First-principles data

formula, symmetry, functional, electronic DOS at the Fermi energy [per eV per atom]
Rh2ZnSn, Fm-3m, r²SCAN, 0.53
cubic LaPt4Au, "F-43m, cubic", r²SCAN, 0.52
orthorhombic HfNiZn2, "Cmcm, orthorhombic", r²SCAN, 0.40
tetragonal VRh5Zn4, "P4/mmm, tetragonal", r²SCAN, 0.55